First-principles data

An In atom (bonded to 5 O; 3.99 Å from the defect) at interstitial H (charge -1; as H on metal; nearest metals In at 1.8 Å, Zn at 2.0 Å, Zn at 2.5 Å, Ga at 3.2 Å and Zn at 3.2 Å) in InGaZnO$_4$ (amorphous, quench rate = 270 K/ps) was studied in HSE06 on r2SCAN geometries (remark: such values missed their lab check, which had only other elements; a learned potential made the glass; usually not the lowest form at this charge; includes a lasting rearrangement of the glass), where its C_Q (e²qQ/h) of ¹¹⁵In equals -133 MHz. An In atom (bonded to 5 O at 2.07 to 2.33 Å) in In$_2$O$_3$ in the amorphous phase (defect-free quenched configuration #1) was studied in HSE06 on r2SCAN geometries (remark: such values missed their lab check, which had only other elements; a learned potential made the glass), where its C_Q (e²qQ/h) of ¹¹⁵In equals -261 MHz. An In atom (bonded to 5 O; 3.64 Å from the defect) at interstitial H (charge +1; as a hydroxyl; nearest metals Zn at 2.5 Å, Ga at 2.5 Å, In at 2.6 Å, Ga at 2.7 Å and In at 2.8 Å) in amorphous In-Ga-Zn oxide (In:Ga:Zn = 2:1:1) was studied in HSE06 on r2SCAN geometries (remark: such values missed their lab check, which had only other elements; a learned potential made the glass), where its C_Q (e²qQ/h) of ¹¹⁵In equals -197 MHz. An In atom (bonded to 6 O; 3.93 Å from the defect) at an O vacancy holding one H (charge -1; as H on metal; the missing O was bonded to 1 In and 3 Zn; nearest metals In at 1.9 Å, Zn at 1.9 Å, Zn at 2.3 Å, Zn at 2.4 Å and Zn at 3.6 Å) in amorphous indium zinc oxide with an atomic In:Zn ratio of 1:2 was studied in r2SCAN (remark: such values missed their lab check, which had only other elements; a learned potential made the glass; it may ionize in a larger cell; metals trap two of the electrons, and in HSE06 such forms are almost never as stable as charge +1), where its C_Q (e²qQ/h) of ¹¹⁵In equals -218 MHz and its asymmetry parameter of the nuclear quadrupole interaction equals 0.89. An In atom (bonded to 5 O; 2.95 Å from the defect) at interstitial H (charge -1; as H on metal; nearest metals In at 1.8 Å, In at 2.1 Å, In at 2.9 Å, In at 2.9 Å and In at 3.2 Å) in In-Ga-Zn oxide (amorphous, 10:1:1 metal atomic ratio) was studied in LAK on r2SCAN geometries (remark: such values missed their lab check, which had only other elements; a learned potential made the glass; usually not the lowest form at this charge), where its C_Q (e²qQ/h) of ¹¹⁵In equals 144 MHz.